When NiCrSb$_{2}$ in P6$_{3}$/mmc is calculated with BEEF-vdW (remark: not the ground state), the net spin moment is 0.92 μB per atom.
We ran DFT (r2SCAN) on quicklime in Pm$\bar{3}$m and found that its calculated lowest direct bandgap is 3.582 eV. When CaO (phase not stated) is measured, the smallest direct gap is 6.93 eV (85 K, from exciton states).
We ran LDA (VWN) on LiCoN in Pmn2$_{1}$ ((010) plane strained biaxially by +4.5%) and found that its calculated energy gap is 0.00 eV.
When C14H12CoN2O10 in P-1 is calculated with PBEsol+DMFT, the largest long-lived d-shell local moment in the paramagnetic state is 2.843 Bohr magnetons and the largest instantaneous d-shell moment m$_{inst}$ is 2.874 Bohr magnetons.
We ran MS-B86bl on Au$_{6}$Sn$_{5}$ in C2/c and found that its DOS near E$_{F}$ (about ±0.4 eV) is 0.362 states/eV per atom.
We ran PET-OMat-S+D3(BJ) (machine-learned potential) on ordered GaTe$_{0.5}$Se$_{0.5}$ in P3m1 and found that its enthalpy of formation is -0.41 eV per atom.
We ran HSE03 on HfZr$_{2}$S$_{3}$Se$_{3}$ in Cm ((001) plane strained biaxially by +1.6%) and found that its calculated lowest direct bandgap is 1.457 eV.
When WN2 in R-3m is calculated with DFT (r2SCAN), the cell volume per atom is 9.8 A^3/atom.
When Cr$_{3}$NiN in P$\bar{4}$m2 (using the Cr$_{3}$PtN cell parameters) is calculated with OFR2, the DOS near E$_{F}$ (about ±0.4 eV) is 0.924 states/eV per atom and the largest local magnetic moment (spin contribution) is 2.560 Bohr magnetons.
When Sc$_{3}$Au$_{2}$Hg in P4/mmm is calculated with DFT-PBEsol, the DOS near E$_{F}$ (about ±0.2 eV) is 0.787 states/eV per atom.
We ran rigid-ion Morse (force field) on Mg$_{4}$SnSiO$_{8}$ in P3m1 (-2% [1$\bar{1}$00] uniaxial strain) (remark: doubtful: this method may have relaxed the cell to another structure than the given one) and found that its elastic strain energy is -40.75 meV atom⁻¹ and its σ$_{uniaxial}$ (tensile > 0) is 2.185 GPa.
When CdSnAs2 in Ama2 is calculated with DFT (r2SCAN), the enthalpy of formation is -0.17 eV per atom. In experiments on CdSnAs2 (I-42d), the formation enthalpy is -60.7 kJ/mol.
When Fe$_{2}$CoNi$_{5}$ in Pmmm (+1.2% [001] uniaxial strain) is calculated with PET-OMat-S (machine-learned potential), the elastic strain energy is 0.672 meV atom⁻¹ and the σ$_{uniaxial}$ (tensile > 0) is 1.662 GPa.
We ran r2SCAN+D3(BJ) on C$_{6}$H$_{6}$IAs in P2$_{1}$/m and found that its enthalpy of formation is 0.04 eV per atom.
When RuPt$_{6}$Ag$_{3}$ in P3m1 is calculated with DFT-PBEsol, the enthalpy of formation is 0.04 eV per atom.
We ran DFT-PBEsol on Cs$_{2}$RbAsF$_{6}$ in Fm$\bar{3}$m and found that its modulus of rigidity (Hill average) is 11.72 GPa, its Young's modulus (Voigt–Reuss–Hill average) is 31.53 GPa, its elastic tensor component C$_{11}$ is 71.51 GPa, its elastic tensor component C$_{12}$ is 15.21 GPa and its elastic tensor component C$_{44}$ is 5.91 GPa.
When Co$_{3}$AuAl$_{4}$ in P3m1 is calculated with hybrid DFT (HSE06), the calculated energy gap is 0.00 eV.
We ran hybrid DFT (HSE06) on MgPtNiIn in F$\bar{4}$3m and found that its calculated energy gap is 0.00 eV.
We ran hybrid DFT (HSE06) on Ca$_{2}$BiInS$_{5}$ in Cmc2$_{1}$ and found that its volumetric mass density is 4.416 g/cc, its average nearest-neighbor distance ⟨d$_{NN}$⟩ is 2.626 Å, its unit cell dimension a is 3.967 Å, its lattice parameter b is 17.45 Å, its lattice parameter c is 12.26 Å and its avg. NN distance at the Ca site (8 neighbors) is 3.083 Å.
We ran DFT-PBEsol on WPt$_{5}$ in P4/mmm and found that its cell volume per atom is 15.1 A^3/atom.
When BeZnGe2N4 in Ama2 is calculated with hybrid DFT (HSE06), the calculated energy gap is 3.10 eV.
When Zr$_{2}$Pt$_{3}$S$_{5}$Se$_{5}$ in P3m1 is calculated with sX-LDA, the calculated lowest direct bandgap is 0.931 eV.
We ran r2SCANh on Sb$_{2}$STe$_{2}$ in P2/m and found that its calculated energy gap is 0.48 eV.
When Zr$_{3}$Bi$_{2}$Ga in Cmcm is calculated with PET-OMAD-S (machine-learned potential), the enthalpy of formation is -0.40 eV per atom.
When TiNbS4 in C2/m is calculated with PBEsol+DMFT, the largest long-lived d-shell local moment in the paramagnetic state is 0.097 Bohr magnetons, the largest instantaneous d-shell moment m$_{inst}$ is 1.676 Bohr magnetons and the quasiparticle mass enhancement is 1.131.
When SnCN$_{2}$ in R$\bar{3}$m is calculated with DFT (r2SCAN), the calculated energy gap is 0.55 eV.
We ran rev-vdW-DF2 on Sn$_{2}$Si$_{5}$C$_{4}$Ge$_{3}$ in R3m (pressurized to 1 GPa) and found that its cell volume per atom is 16.4 A^3/atom.
When Mg6SeS2Te3 in P31m (+1% biaxial strain in the (0001) plane) is calculated with DFT (r2SCAN) (remark: doubtful), the harmonic average of the effective mass of holes over crystal directions is 0.528 m0.
We ran hybrid DFT (HSE06) on Be3ZnSTe3 in R3m and found that its calculated lowest direct bandgap is 2.554 eV, its modulus of rigidity (Hill average) is 40.41 GPa, its Young's modulus (Voigt–Reuss–Hill average) is 99.97 GPa, its elastic tensor component C$_{11}$ is 121.9 GPa, its elastic tensor component C$_{12}$ is 34.80 GPa and its elastic tensor component C$_{13}$ is 31.42 GPa.
When C$_{4}$H$_{6}$N$_{2}$Te$_{2}$Ge in Pmmn is calculated with r2SCAN+D3(BJ), the calculated energy gap is 2.93 eV.
We ran PET-MAD-S 1.6+D3(BJ) (machine-learned potential) on Ruddlesden–Popper Sr$_{4}$Ti$_{3}$O$_{10}$ ([110]–[001] shear strain: +1.5%) and found that its elastic strain energy is 0.749 meV atom⁻¹ and its shear stress is 1.300 GPa.
We ran hybrid DFT (HSE06) on Cd$_{4}$MgBeSe$_{4}$Te$_{2}$ in Pmm2 (pressurized to 3 GPa) and found that its calculated energy gap is 1.78 eV.